DFT results

With DFT-HSE06, we obtain for a vacancy on the Ga site near the interface of Si<sub>3</sub>N<sub>4</sub> on both polar surfaces of Al<sub>0.25</sub>Ga<sub>0.75</sub>N (5.8 Å deep in Al<sub>0.25</sub>Ga<sub>0.75</sub>N, measured from interface 1 (metal-polar (0001) face of Al<sub>0.25</sub>Ga<sub>0.75</sub>N against Si<sub>3</sub>N<sub>4</sub>), 4 N neighbours) (remark: one site in one model; this method missed its lab check) a vertical transition level relative to the valence band maximum of Al<sub>0.25</sub>Ga<sub>0.75</sub>N, q = 0 → -1 of 2.04 eV, a lattice relaxation energy following the vertical 0 → -1 transition of 0.53 eV, a vertical transition level relative to the valence band maximum of Al<sub>0.25</sub>Ga<sub>0.75</sub>N, q = -1 → 0 of 0.96 eV, a lattice relaxation energy following the vertical -1 → 0 transition of 0.54 eV and a 1D configuration coordinate offset ΔQ, charge states 0/-1 of 1.9 amu^½ Å.
Calculations on aluminum vacancy (V_Al) in the vicinity of the Al<sub>2</sub>O<sub>3</sub>/Al<sub>0.25</sub>Ga<sub>0.75</sub>N(0001) interface (Al<sub>0.25</sub>Ga<sub>0.75</sub>N (000-1) N-face against Al<sub>2</sub>O<sub>3</sub>, interface 2, 4.1 Å into Al<sub>0.25</sub>Ga<sub>0.75</sub>N, site bonded to 4 N) with DFT-HSE06 (remark: one site in one model; a metastable level; a broken-symmetry spin state; this method missed its lab check) yield a vertical transition level relative to the valence band maximum of Al<sub>0.25</sub>Ga<sub>0.75</sub>N, q = +1 → 0 of 1.31 eV, a lattice relaxation energy following the vertical +1 → 0 transition of 0.43 eV, a vertical transition level relative to the valence band maximum of Al<sub>0.25</sub>Ga<sub>0.75</sub>N, q = 0 → +1 of 0.37 eV, a lattice relaxation energy following the vertical 0 → +1 transition of 0.51 eV and a 1D configuration coordinate offset ΔQ, charge states +1/0 of 1.7 amu^½ Å.